Calculated properties

Crystal & System & Theory & Remark & Result \\
\hline
In-Ga-Zn oxide (amorphous, 1:1:4 metal atomic ratio) & Zn atom (bonded to 4 O; 3.30 Å from the defect) at an O vacancy with one H 2.9 Å away (charge -1; as H on metal; the missing O was bonded to 4 Zn; the metals nearest to the vacant site are Zn at 1.1 Å, Zn at 1.6 Å, Zn at 2.2 Å, Zn at 3.2 Å and Zn at 3.3 Å) & LAK on r2SCAN geometries & such values missed their lab check; a learned potential made the glass; metals trap two of the electrons, and in HSE06 such forms are almost never as stable as charge +1; includes a lasting rearrangement of the glass & quadrupole coupling C_Q of ⁶⁷Zn -12.4 MHz \\
Ta2O5 (amorphous) & reaction Ta-O + HBr → Ta-Br + H-O of one molecule with one Ta-O bond, single site chosen for a low-energy TS and product: bond length 1.9 Å, Ta under attack bound to 5 O, departing O bound to 2 Ta with a bond angle of 147° & transition-state theory on r2SCAN+rVV10 & not checked against measurements; a learned potential made the glass; may be several orders of magnitude too high; the search is unsure in glasses with a metal; the attacked bond doesn't fully break; no tunnelling or back reaction & log10 of the rate constant in s⁻¹ (once the molecule is beside the bond, 25 °C) 9.4; log10 of the rate per bond in s⁻¹ (in equilibrium with the gas at 1 bar, 25 °C) -5.5 \\
Si3N4 on the polar faces of Al0.25Ga0.75N & Ga atom (bonded to 1 H at 1.86 Å and 4 N at 1.97 to 2.02 Å; bonded to the added H; 5.8 Å into the Al0.25Ga0.75N from the interface at the metal face (0001) of Al0.25Ga0.75N) at interstitial H (charge -1; 5.1 Å into the Al0.25Ga0.75N from the interface at the metal face (0001) of Al0.25Ga0.75N) in a stack & HSE06 ΔSCF & atoms' shifts narrowly missed their lab check; one small model of the interface & core-level Ga 2p binding-energy shift (relative to the same atom without the defect) -0.71 eV \\
the aqueous cleavage of the Al-O bond of Al(OH)2(H2O)-OAl(OH)2(H2O) (a cluster model of Al2O3) by HBr & 3 further explicit waters, etchant at 1 mol/L, its parts already together, direct path with no adduct & PBE0-D3(BJ)/SMD//B3LYP-D4 & this method missed its lab check; includes the metal's uptake of water; the metal may hold too few waters; forms with a further bridge, which can be much lower, were left out & Gibbs energy of the reactant complex relative to the separated reactants (25 °C) -37.2 kJ/mol; Gibbs energy of the product complex relative to the separated reactants (25 °C) -8.5 kJ/mol \\